Simulation summary

r²SCAN run on LuCu4Al8 (space group I4/mmm) finished: net magnetization = 0.0 μ_B/atom
r²SCAN run on MgCoNi (space group Imma) finished: net magnetization = 0.7 μ_B/atom
r²SCAN run on antiperovskite Ca3TlN finished: net magnetization = 0.0 μ_B/atom
r²SCAN run on Ba4InTaO8 (space group Cmmm) finished: net magnetization = 0.0 μ_B/atom
r2SCAN+U+rVV10 run on NaNiIO6 (space group P312) finished: net magnetization = 0.0 μ_B/atom
r2SCAN+U run on Ba2CuTeO6 (space group I4/mmm) finished: net magnetization = 0.0 μ_B/atom
r²SCAN run on CrTiTaO6 (space group P42nm) finished: net magnetization = 0.0 μ_B/atom
r²SCAN run on TlAgTe3 (space group C2/c) finished: net magnetization = 0.0 μ_B/atom
r²SCAN run on CoCrO4 (space group Cmcm) finished: net magnetization = 0.0 μ_B/atom
r²SCAN run on Mn3CoB4 (space group Pm) finished: net magnetization = 0.8 μ_B/atom
r2SCAN+U+rVV10 run on kagome-staircase Ni3V2O8 (remark: the magnetic order is undecided) finished: net magnetization = 0.2 μ_B/atom
r²SCAN run on La2Ni4ZnGe3 (space group P-4m2) finished: net magnetization = 0.0 μ_B/atom
r²SCAN run on Cu2ZnIn2S5 (space group Cm) finished: net magnetization = 0.0 μ_B/atom
r2SCAN+rVV10 run on LiGdCl4 (space group I41/a) (remark: the magnetic order is undecided) finished: net magnetization = 1.2 μ_B/atom
r2SCAN+rVV10 run on KNb6Se8 (space group P-3) finished: net magnetization = 0.0 μ_B/atom
r2SCAN+rVV10 run on Na3SbO4 (space group P2/c) finished: net magnetization = 0.0 μ_B/atom